Simulation summary

α-Al2O3 [R-3c], interstitial Ir, charge +1, atom: Al with 4 O at 1.76 to 1.97 Å and 1 Ir at 2.20 Å, 2.2 Å from the defect | DFT-r2SCAN | ground-state Bader charge of Al: 2.43 e | shift in the QTAIM atomic charge of Al from its value in the defect-free crystal: -0.08 e
aluminum nitride, sulfur substitutional on nitrogen next to a silicon substitutional on aluminum (S_N–Si_Al), charge 0, atom: Al with 3 N at 1.85 to 1.86 Å and 1 S at 2.24 Å, 2.2 Å from the defect | DFT-r2SCAN | ground-state Bader charge of Al: 2.38 e | shift in the QTAIM atomic charge of Al from its value in the defect-free crystal: -0.02 e
m-HfO₂(010) between Mo(110) electrodes, added Al atom (bonded to 1 O at 1.93 Å and 8 Mo at 2.71 to 3.14 Å; in the electrode's outer plane) at Al on Mo's site (in the electrode's outer plane) in a stack | DFT-r2SCAN (remark: one small model of the interface) | ground-state Bader charge of Al: 1.15 e
aluminium phosphide [F4̄3m] | DFT-r2SCAN | net Bader charge of Al on the site with 4 P nearest neighbors: 2.12 e | net Bader charge of P on the site with 4 Al nearest neighbors: -2.12 e